{"formula": "Fd-3m LaNi2 (100)/P4_2/nmc ZrO2 (001) interface", "xc": "r²SCAN+rVV10", "shortest interatomic distance across the interface [Å]": 2.04, "interfacial dipole shift [eV]": -0.77}
{"formula": "ZnSTe (Te content 93.75%)/MgSTe (Te content 43.75%) heterostructure (substrate: ZnTe(001))", "xc": "HSE06 + spin-orbit coupling", "conduction band discontinuity ΔE_c (positive if higher in MgS0.5625Te0.4375) [eV]": 0.095, "valence band discontinuity ΔE_v (positive if higher in ZnS0.0625Te0.9375) [eV]": 0.945, "theoretical band gap of ZnS0.0625Te0.9375 [eV]": 1.888, "theoretical band gap of MgS0.5625Te0.4375 [eV]": 2.927}
{"formula": "Mg3Ca gate electrode on a-HfO2", "xc": "r2SCAN meta-GGA", "remark": "a learned potential made the glass", "electrode work function (WF) after interface cleavage [eV]": 2.918}
{"formula": "Hf(0001) on HfSiO4(100) (zircon structure)", "xc": "r²SCAN+rVV10", "remark": "this method failed its lab check", "separation work [J/m²]": 1.83, "min(W_sep, 2γ_metal) [J/m²]": 1.83, "wetting angle [°]": 99}
{"formula": "CuAu(101) on B-ended MoB2(0001) (rhombohedral MoB2 structure)", "xc": "r²SCAN+rVV10", "separation work [J/m²]": 2.55, "min(W_sep, 2γ_metal) [J/m²]": 2.55, "interfacial separation [Å]": 2.11}
{"formula": "Pbcn FeAl3Si2 (001)/P4/nmm BaHfN2 (001) interface", "xc": "r²SCAN+rVV10", "remark": "this method failed a lab check: work of separation", "ideal work of separation (W_sep) [J/m²]": 2.56}
{"formula": "Fm-3m ZrO2 (111)/Immm Sr2PdO3 (001) interface", "xc": "r²SCAN+rVV10", "ideal work of separation (W_sep) [J/m²]": 0.99, "shortest interatomic distance across the interface [Å]": 2.00, "interfacial dipole shift [eV]": 2.30}
{"formula": "PtSb on AlGaN2(0001)", "xc": "r2SCAN meta-GGA", "energy per unit interface area [J/m²]": 1.64}
{"formula": "Pm-3m ScAl3 (110)/P-4m2 AlGaAs2 (100) [zincblende (110)] interface", "xc": "r²SCAN+rVV10", "remark": "this method failed a lab check: work of separation", "ideal work of separation (W_sep) [J/m²]": 1.83}
{"formula": "AlGaN (Al content 87.5%)/AlN heterostructure (substrate: Al0.375Ga0.625N(0001))", "xc": "HSE06 + spin-orbit coupling", "remark": "this method failed a lab check: barrier for holes", "valence band discontinuity ΔE_v (positive if higher in Al0.875Ga0.125N) [eV]": 0.033}
{"formula": "a-Sc0.5Si0.5O1.07N0.46–4H-SiC interface", "xc": "dielectric-dependent PBE0", "remark": "a learned potential made the glass", "theoretical electronic band gap of the insulating layer [eV]": 5.624}
{"formula": "Li (110)/Pd-terminated delafossite-type PdCoO2 (0001) interface", "xc": "r²SCAN+rVV10", "interfacial separation [Å]": 1.87}